Computed values

compound  case  functional  remark  quadrupole coupling C_Q of ⁶⁷Zn [MHz]
amorphous InGaZnO4  Zn atom (bonded to 5 O; 3.12 Å from the defect) at interstitial H (charge -1; as H on metal; nearest metals Zn at 1.8 Å, Ga at 1.8 Å, In at 2.1 Å, In at 2.7 Å and Zn at 3.1 Å)  HSE06 on r2SCAN geometries  such values missed their lab check; a learned potential made the glass; usually not the lowest form at this charge  11.3